Computed values

compound	system	theory	remark	log10 of the rate of crossing the barrier in s⁻¹ (from the gas at 1 Torr, per free site, 25 °C)	log10 of the rate of crossing the barrier in s⁻¹ (from the gas at 1 Torr, per free site, 250 °C)	log10 of the rate of crossing the barrier in s⁻¹ (from the gas at 1 Torr, per free site, 600 °C)	log10 of the rate constant of crossing the barrier in s⁻¹ (from the adsorbed state, 25 °C)	log10 of the rate constant of crossing the barrier in s⁻¹ (from the adsorbed state, 250 °C)	log10 of the rate constant of crossing the barrier in s⁻¹ (from the adsorbed state, 600 °C)
(101)-oriented α-cristobalite SiO$_{2}$ with 4.9 single surface silanol groups per square nanometer	etch step (*O)Si(CH3)3 + H2O(g) → *OH + Si(CH3)3(OH)(g) (H2O breaking the last Si-O back bond), 1.63 nm² cell	transition-state theory on HSE06-D3(BJ)//r²SCAN+rVV10	r2SCAN+rVV10 missed its lab check on barriers	-19.1	-10.5	-5.8	-17.0	-4.5	2.2